Computed values

isolated Co atom on defective free-standing ML 1H-MoSe2 (one V_Se, upper Se sublayer), where it lands from above, in a periodic sheet of 80 atoms by r2SCAN+rVV10 => highest filled level relative to the vacuum (on the atom's side) -5.16 eV, lowest empty level relative to the vacuum (on the atom's side) -4.29 eV
isolated Pb atom on defective free-standing ML 1H-MoS2 (one V_S, upper S sublayer), where it lands from above, in a periodic sheet of 80 atoms by HSE06+rVV10 on r2SCAN+rVV10 geometries => highest filled level relative to the vacuum (on the atom's side) -5.80 eV, lowest empty level relative to the vacuum (on the atom's side) -4.65 eV
one Sb atom on free-standing pristine monolayer InSe, where it lands, in a periodic sheet of 64 atoms by r2SCAN+rVV10 => highest filled level relative to the vacuum (on the atom's side) -5.49 eV, lowest empty level relative to the vacuum (on the atom's side) -4.20 eV
single Sb atom adsorbed on a free-standing 1H-MoS2 monolayer containing one substitutional Re at one Mo site, where it lands, in a periodic sheet of 81 atoms by HSE06+rVV10 on r2SCAN+rVV10 geometries => highest filled level relative to the vacuum (on the atom's side) -5.13 eV, lowest empty level relative to the vacuum (on the atom's side) -4.37 eV
isolated W atom on substrate-free 1H-MoTe2 single layer with a through-thickness Te divacancy, one Te atom missing from each face at the same lateral site, where it lands, in a periodic sheet of 61 atoms by r2SCAN+rVV10 => highest filled level relative to the vacuum (on the atom's side) -4.70 eV, lowest empty level relative to the vacuum (on the atom's side) -4.07 eV
one Ag atom on suspended single-layer 1H-WS2 with a vacancy cluster of one W plus its six nearest-neighbour S atoms, where it lands, in a periodic sheet of 74 atoms by HSE06+rVV10 on r2SCAN+rVV10 geometries => highest filled level relative to the vacuum (on the atom's side) -5.87 eV, lowest empty level relative to the vacuum (on the atom's side) -5.31 eV
one Fe atom on free-standing monolayer h-BN with an isolated B vacancy, rim-substituted by 3 O atoms, where it lands, in a periodic sheet of 71 atoms by HSE06+rVV10 on r2SCAN+rVV10 geometries => highest filled level relative to the vacuum (on the atom's side) -3.56 eV, lowest empty level relative to the vacuum (on the atom's side) -1.58 eV
one Nb atom on free-standing monolayer h-BN with a divacancy, where it lands, in a periodic sheet of 70 atoms by HSE06+rVV10 on r2SCAN+rVV10 geometries => highest filled level relative to the vacuum (on the atom's side) -4.69 eV, lowest empty level relative to the vacuum (on the atom's side) -2.55 eV
single Mo atom on unsupported 1H-phase WSe2 monolayer with one substitutional O at an upper-face Se site, where it lands from above, in a periodic sheet of 81 atoms by HSE06+rVV10 on r2SCAN+rVV10 geometries => highest filled level relative to the vacuum (on the atom's side) -4.22 eV, lowest empty level relative to the vacuum (on the atom's side) -3.61 eV
free-standing pristine monolayer 1H-WSe2 by HSE06+rVV10 on r2SCAN+rVV10 geometries => highest filled level relative to the vacuum -5.56 eV, lowest empty level relative to the vacuum -3.50 eV
one Mn atom on free-standing monolayer h-BN with a 21.8° tilt boundary of pentagons and heptagons, with B-B bonds, where it lands from above, in a periodic sheet of 96 atoms by HSE06+rVV10 on r2SCAN+rVV10 geometries (remark: the cell has a second, opposite boundary) => highest filled level relative to the vacuum (on the atom's side) -4.04 eV, lowest empty level relative to the vacuum (on the atom's side) -2.28 eV
lone manganese atom on a free-standing one-layer 1T-PtS2 membrane with two S vacancies, one in each face and as near each other as possible, where it lands, in a periodic sheet of 46 atoms by HSE06+rVV10 on r2SCAN+rVV10 geometries => highest filled level relative to the vacuum (on the atom's side) -6.06 eV, lowest empty level relative to the vacuum (on the atom's side) -4.81 eV
single Rh adatom on a free-standing pristine 1H-MoSe2 monolayer, where it lands, in a periodic sheet of 81 atoms by HSE06+rVV10 on r2SCAN+rVV10 geometries => highest filled level relative to the vacuum (on the atom's side) -5.35 eV, lowest empty level relative to the vacuum (on the atom's side) -4.23 eV
In on pristine free-standing 1L h-BN (single atom), where it lands, in a periodic sheet of 72 atoms by r2SCAN+rVV10 => highest filled level relative to the vacuum (on the atom's side) -2.97 eV, lowest empty level relative to the vacuum (on the atom's side) -2.40 eV
single Re adatom on a free-standing pristine 1H-WSe2 monolayer, where it lands, in a periodic sheet of 81 atoms by r2SCAN+rVV10 => highest filled level relative to the vacuum (on the atom's side) -4.64 eV, lowest empty level relative to the vacuum (on the atom's side) -3.94 eV
Bi/h-BN free-standing monolayer with a pentagon-heptagon grain boundary, tilt angle 21.8°, homoelemental B-B bonds (one Bi atom), where it lands from above, in a periodic sheet of 96 atoms by HSE06+rVV10 on r2SCAN+rVV10 geometries (remark: the cell has a second, opposite boundary) => highest filled level relative to the vacuum (on the atom's side) -5.23 eV, lowest empty level relative to the vacuum (on the atom's side) -3.13 eV
Ir adatom on freestanding 1T-PtSe2 (monolayer) with an isolated Pt vacancy, where it lands from above, in a periodic sheet of 47 atoms by r2SCAN+rVV10 => highest filled level relative to the vacuum (on the atom's side) -5.27 eV, lowest empty level relative to the vacuum (on the atom's side) -4.64 eV
one Ni atom on unsupported monolayer h-BN with a di-vacancy defect, where it lands, in a periodic sheet of 70 atoms by HSE06+rVV10 on r2SCAN+rVV10 geometries => highest filled level relative to the vacuum (on the atom's side) -6.26 eV, lowest empty level relative to the vacuum (on the atom's side) -3.47 eV
one vanadium atom on an unsupported 1H-phase MoS2 monolayer with one sulfur vacancy on the upper side, where it lands from above, in a periodic sheet of 80 atoms by HSE06+rVV10 on r2SCAN+rVV10 geometries => highest filled level relative to the vacuum (on the atom's side) -5.77 eV, lowest empty level relative to the vacuum (on the atom's side) -4.06 eV
free-standing monolayer 1H-WS2 with two S vacancies, one in each face and as close as they can be, in a periodic sheet of 79 atoms by HSE06+rVV10 on r2SCAN+rVV10 geometries => highest filled level relative to the vacuum -6.19 eV, lowest empty level relative to the vacuum -4.34 eV
one W atom on free-standing monolayer h-BN with a single N vacancy, where it lands from above, in a periodic sheet of 71 atoms by HSE06+rVV10 on r2SCAN+rVV10 geometries => highest filled level relative to the vacuum (on the atom's side) -4.76 eV, lowest empty level relative to the vacuum (on the atom's side) -2.92 eV
one Al atom on free-standing monolayer h-BN with a four-atom hole (one N and its three neighbours) whose 6 rim atoms each carry one H, where it lands, in a periodic sheet of 74 atoms by HSE06+rVV10 on r2SCAN+rVV10 geometries => highest filled level relative to the vacuum (on the atom's side) -3.61 eV, lowest empty level relative to the vacuum (on the atom's side) -2.10 eV
one Ru atom on free-standing pristine monolayer 1H-MoS2, at 2% biaxial tension, where it lands, in a periodic sheet of 81 atoms by HSE06+rVV10 on r2SCAN+rVV10 geometries => highest filled level relative to the vacuum (on the atom's side) -5.49 eV, lowest empty level relative to the vacuum (on the atom's side) -4.36 eV
one Ti atom on free-standing monolayer h-BN with a 21.8° tilt boundary of pentagons and heptagons, with B-B bonds, where it lands from above, in a periodic sheet of 96 atoms by HSE06+rVV10 on r2SCAN+rVV10 geometries (remark: the cell has a second, opposite boundary) => highest filled level relative to the vacuum (on the atom's side) -3.68 eV, lowest empty level relative to the vacuum (on the atom's side) -2.30 eV
lone molybdenum atom on a free-standing one-layer 1T-ZrS2 membrane with two S vacancies, one in each face and as near each other as possible, where it lands, in a periodic sheet of 46 atoms by r2SCAN+rVV10 => highest filled level relative to the vacuum (on the atom's side) -5.29 eV, lowest empty level relative to the vacuum (on the atom's side) -5.00 eV
one lithium atom on an unsupported 1H-WSe2 monolayer with two neighbouring columns of selenium removed, where it lands, in a periodic sheet of 77 atoms by HSE06+rVV10 on r2SCAN+rVV10 geometries => highest filled level relative to the vacuum (on the atom's side) -4.99 eV, lowest empty level relative to the vacuum (on the atom's side) -4.08 eV
one W atom on free-standing monolayer 1H-WS2 with two neighbouring empty S columns, where it lands, in a periodic sheet of 77 atoms by HSE06+rVV10 on r2SCAN+rVV10 geometries => highest filled level relative to the vacuum (on the atom's side) -5.49 eV, lowest empty level relative to the vacuum (on the atom's side) -4.33 eV
one aluminum atom on an unsupported 1H-MoS2 monolayer with two neighbouring columns of sulfur removed, where it lands, in a periodic sheet of 77 atoms by r2SCAN+rVV10 => highest filled level relative to the vacuum (on the atom's side) -5.64 eV, lowest empty level relative to the vacuum (on the atom's side) -5.01 eV
Ag adatom on a free-standing 1H-MoS2 monolayer with a single top-side S vacancy, biaxially stretched by 6%, where it lands from above, in a periodic sheet of 80 atoms by HSE06+rVV10 on r2SCAN+rVV10 geometries => highest filled level relative to the vacuum (on the atom's side) -5.94 eV, lowest empty level relative to the vacuum (on the atom's side) -5.13 eV
one Sc atom on a defect-free, freestanding hexagonal SiO2 bilayer, where it lands, in a periodic sheet of 84 atoms by r2SCAN+rVV10 => highest filled level relative to the vacuum (on the atom's side) -2.77 eV, lowest empty level relative to the vacuum (on the atom's side) -2.31 eV
one Ga atom on free-standing pristine monolayer 1T-HfS2, where it lands, in a periodic sheet of 48 atoms by r2SCAN+rVV10 (remark: the spin state depends on the k-mesh) => highest filled level relative to the vacuum (on the atom's side) -4.84 eV, lowest empty level relative to the vacuum (on the atom's side) -4.77 eV
Cr adatom on free-standing single-layer hexagonal BN with an SW defect, where it lands from above, in a periodic sheet of 72 atoms by r2SCAN+rVV10 (remark: the atom heals the defect) => highest filled level relative to the vacuum (on the atom's side) -3.99 eV, lowest empty level relative to the vacuum (on the atom's side) -2.38 eV